First-principles data

Q: What does r²SCAN give for the (110) facet of L12 Ni3Si (outermost layer NiSi, subsurface 2 Ni and, on the other side, outermost layer 2 Ni, subsurface NiSi)?
A: The mean surface energy is 2.59 J/m² and the mean tensile surface stress averaged over directions is 1.8 N/m.

Task: estimate the r²SCAN result for the (100) facet of L12 Ni3In (outermost layer NiIn, subsurface 2 Ni and, on the other side, outermost layer 2 Ni, subsurface NiIn).
Answer: mean surface energy 1.81 J/m² and mean tensile surface stress averaged over directions 1.7 N/m

Q: What does r²SCAN give for the (10-11) facet of hexagonal EuCuP (P63/mmc) (outermost layer Eu, subsurface Cu and, on the other side, outermost layer Cu, subsurface P)?
A: The mean surface energy is 1.15 J/m² and the mean tensile surface stress averaged over directions is 0.2 N/m.

Task: estimate the r²SCAN result for the (101) facet of tetragonal SrPd2GaAl (P4/nmm) (outermost layer 2 Sr, subsurface PdGa and, on the other side, outermost layer PdGa, subsurface PdAl).
Answer: mean surface energy 1.10 J/m² and mean tensile surface stress averaged over directions 0.6 N/m